## La2Mg5Zn3 in C2
r²SCAN results
mean distance from the Mg site to its first shell of neighbours: 2.825 Å